Simulation summary

(0001)-oriented wurtzite ZnO between short-circuited (110)-oriented MoSi2 electrodes (film of 8 cation planes, tetragonal MoSi2 strained to lattice-match the film, no interface intermixing, single ferroelectric domain) was studied in PBEsol with a finer k-mesh on r²SCAN+rVV10 geometries (remark: the same calculation in r2SCAN+rVV10 missed its lab check; the electrode is strained by up to 5.6%; carriers spilled into the film in r2SCAN+rVV10, so barriers and fields reflect a pinned band edge, not the interface; includes any change in the interface's bonding), where its change in the electron barrier on polarization switching (pointing away from the electrode minus toward it) equals -0.68 eV.

a zero-bias MIM junction of FE Hf0.5Zr0.5O2(001) (Pca2_1) with Al(110) on both sides (8 cation layers, ordered cation arrangement, fcc aluminum pseudomorphic to the film, single ferroelectric domain, abrupt junctions, P relative to centrosymmetric cubic fluorite) was studied in RPBE on r²SCAN+rVV10 geometries (remark: the same calculation in r2SCAN+rVV10 missed its lab check; the electrode is strained by up to 6.9%; an electrode reconstructed; includes any change in the interface's bonding), where its change in the electron barrier on polarization switching (pointing away from the electrode minus toward it) equals -0.41 eV.

a shorted capacitor of polar (Pca21) ZrO2 (001) between N-ended VN(111) electrodes (8 cation planes thick, rock-salt VN strained to fit the film, abrupt single-domain model, polarization counted from cubic fluorite) was studied in r²SCAN+rVV10 (remark: this method missed its lab check; the electrode is strained by up to 5.0%; an electrode reconstructed; includes any change in the interface's bonding), where its change in the electron barrier on polarization switching (pointing away from the electrode minus toward it) equals -0.87 eV and its effective screening length equals -0.059 Å.

Within r²SCAN+rVV10, a shorted capacitor of polar (Pca21) HfO2 (111) between Ru(0001) electrodes (6 cation planes thick, hcp Ru strained to fit the film, abrupt single-domain model, polarization counted from cubic fluorite, with 1/2 N added for each outermost cation at its top interface, at the bottom electrode) (remark: this method missed its lab check; includes any change in the interface's bonding) is found to have a change in the electron barrier on polarization switching (pointing away from the electrode minus toward it) of -0.15 eV and an effective screening length of -0.020 Å.

Within PBEsol with a finer k-mesh on r²SCAN+rVV10 geometries, WZ AlN(0001) between (0001)-oriented ruthenium plates with no voltage across them (8 cation planes thick, hcp Ru strained to fit the film, abrupt single-domain model, with 2/3 N added for each outermost cation at its top interface, at the bottom electrode) (remark: the same calculation in r2SCAN+rVV10 missed its lab check; includes any change in the interface's bonding) is found to have a change in the electron barrier on polarization switching (pointing away from the electrode minus toward it) of -0.03 eV.

Within TASK on r²SCAN+rVV10 geometries, a shorted capacitor of polar (Pca21) HfO2 (001) between Ti-ended TiN(111) electrodes (10 cation planes thick, rock-salt TiN strained to fit the film, abrupt single-domain model, polarization counted from cubic fluorite) (remark: the same calculation in r2SCAN+rVV10 missed its lab check; includes any change in the interface's bonding) is found to have a change in the electron barrier on polarization switching (pointing away from the electrode minus toward it) of -0.07 eV.

a shorted FeCAP made of (001)-oriented Pca21 Hf0.5Zr0.5O2 and (111)-oriented, tantalum-terminated TaN electrodes (8 cation planes thick, ordered alloy, rock-salt TaN strained to fit the film, abrupt single-domain model, polarization counted from cubic fluorite, with 1/2 O removed and 1/2 F added for each outermost cation at its top interface, at the bottom electrode) was studied in PBEsol with a finer k-mesh on r²SCAN+rVV10 geometries (remark: the same calculation in r2SCAN+rVV10 missed its lab check; an electrode reconstructed; includes any change in the interface's bonding), where its change in the electron barrier on polarization switching (pointing away from the electrode minus toward it) equals -0.83 eV.

Within r²SCAN+rVV10, a shorted FeCAP made of (001)-oriented Pca21 Hf0.5Zr0.5O2 and (111)-oriented, titanium-terminated TiN electrodes (8 cation planes thick, ordered alloy, rock-salt TiN strained to fit the film, abrupt single-domain model, polarization counted from cubic fluorite, with 1 O removed for each outermost cation at its top interface, at the top electrode) (remark: this method missed its lab check; a band edge is near the Fermi level in r2SCAN+rVV10, so carriers may spill into the film; electrons in the film probably pin an interface's barrier; includes any change in the interface's bonding) is found to have a change in the electron barrier on polarization switching (pointing away from the electrode minus toward it) of 1.03 eV.

a shorted ZrO2-based FeCAP (Pca21 phase, (111) orientation) with Pd(111) electrodes (6-cation-layer monodomain film, abrupt interfaces, face-centered cubic palladium strained to match, cubic fluorite as the polarization reference) was studied in PBEsol on r²SCAN+rVV10 geometries (remark: the same calculation in r2SCAN+rVV10 missed its lab check; includes any change in the interface's bonding), where its change in the electron barrier on polarization switching (pointing away from the electrode minus toward it) equals 0.15 eV.

Within RPBE on r²SCAN+rVV10 geometries, a shorted Hf0.5Zr0.5O2-based FeCAP (Pca21 phase, (111) orientation) with Ir(111) electrodes (6 cation planes thick, ordered alloy, fcc Ir strained to fit the film, abrupt single-domain model, polarization counted from cubic fluorite, with 1/2 O removed for each outermost cation at its top interface, at the top electrode) (remark: the same calculation in r2SCAN+rVV10 missed its lab check; includes any change in the interface's bonding) is found to have a change in the electron barrier on polarization switching (pointing away from the electrode minus toward it) of 0.00 eV.

a shorted FeCAP made of (001)-oriented Pca21 ZrO2 and (111)-oriented, titanium-terminated TiN electrodes (8 cation planes thick, rock-salt TiN strained to fit the film, abrupt single-domain model, polarization counted from cubic fluorite, with 1/2 O removed for each outermost cation at its top interface, at the bottom electrode) was studied in TASK on r²SCAN+rVV10 geometries (remark: the same calculation in r2SCAN+rVV10 missed its lab check; a band edge is near the Fermi level in r2SCAN+rVV10, so carriers may spill into the film; electrons in the film probably pin an interface's barrier; includes any change in the interface's bonding), where its change in the electron barrier on polarization switching (pointing away from the electrode minus toward it) equals 0.35 eV.

Within LDA on r²SCAN+rVV10 geometries, a shorted capacitor of polar (Pca21) Hf0.5Zr0.5O2 (001) between C-ended TiC(111) electrodes (8 cation planes thick, ordered alloy, rock-salt TiC strained to fit the film, single domain, polarization counted from cubic fluorite) (remark: the same calculation in r2SCAN+rVV10 missed its lab check; an electrode reconstructed; an interface reacted; includes any change in the interface's bonding) is found to have a change in the electron barrier on polarization switching (pointing away from the electrode minus toward it) of -0.47 eV.

Within PBEsol on r²SCAN+rVV10 geometries, a short-circuited Mo(110)/wurtzite Al0.67Sc0.33N(0001)/Mo(110) capacitor (8 cation planes thick, ordered alloy with zigzag chains of the rarer cation, bcc Mo strained to fit the film, single domain, with Mg in place of all the outermost cations at its top interface, at the top electrode) (remark: the same calculation in r2SCAN+rVV10 missed its lab check; an interface reacted; includes any change in the interface's bonding) is found to have a change in the electron barrier on polarization switching (pointing away from the electrode minus toward it) of 0.55 eV.

a zero-bias MIM junction of FE Hf0.5Zr0.5O2(001) (Pca2_1) with Mo(110) on both sides (8 cation planes thick, ordered alloy, bcc Mo strained to fit the film, abrupt single-domain model, polarization counted from cubic fluorite, with Ti in place of all the outermost cations at its top interface, at the bottom electrode) was studied in PBEsol on r²SCAN+rVV10 geometries (remark: the same calculation in r2SCAN+rVV10 missed its lab check; includes any change in the interface's bonding), where its change in the electron barrier on polarization switching (pointing away from the electrode minus toward it) equals 0.02 eV.

Within LDA on r²SCAN+rVV10 geometries, a zero-bias MIM junction of FE ZrO2(001) (Pca2_1) with Mo(110) on both sides (8 cation planes thick, bcc Mo strained to fit the film, abrupt single-domain model, polarization counted from cubic fluorite, with 1/2 O removed and 1/2 N added for each outermost cation at its top interface, at the top electrode) (remark: the same calculation in r2SCAN+rVV10 missed its lab check; includes any change in the interface's bonding) is found to have a change in the electron barrier on polarization switching (pointing away from the electrode minus toward it) of 0.54 eV.

Within RPBE on r²SCAN+rVV10 geometries, a shorted capacitor of polar (Pca21) Hf0.5Zr0.5O2 (001) between W(110) electrodes (8 cation planes thick, ordered alloy, bcc W strained to fit the film, abrupt single-domain model, polarization counted from cubic fluorite, with 1/2 O removed and 1/2 N added for each outermost cation at its top interface, at the bottom electrode) (remark: the same calculation in r2SCAN+rVV10 missed its lab check; includes any change in the interface's bonding) is found to have a change in the electron barrier on polarization switching (pointing away from the electrode minus toward it) of -0.52 eV.